Formula	Space group	Method	Remark	HSE06-calculated average altermagnetic (AM) splitting of opposite-spin bands [eV]
CoIBr	I2_12_12_1	a study of an altermagnet's splitting in HSE06 (with r²SCAN's k-mesh correction)	from a coarse k-mesh	0.084
CsFeOSe	Ima2	a study of an altermagnet's splitting in HSE06 (with r²SCAN's k-mesh correction)	-	0.054
CuMnWO6	P-42_1m	a test of r²SCAN's magnetic order (no splitting calculated)	-	0.000
monoclinic vanadium(IV) oxide	P2_1/c	a test of r²SCAN+U's magnetic order (no splitting calculated)	-	0.000
Mn4Te3S	Cmcm	a study of an altermagnet's splitting in HSE06 (with r²SCAN+rVV10's k-mesh correction)	from a coarse k-mesh	0.102
MnSb2	I212121	a test of r²SCAN+rVV10's magnetic order (no splitting calculated)	-	0.000
Sm2Ru2O7	Fd-3m	a test of r²SCAN's magnetic order (no splitting calculated)	-	0.000
CuFeO(AsO4)	C2/c	a study of an altermagnet's splitting in HSE06 (with r²SCAN's k-mesh correction)	from a coarse k-mesh	0.083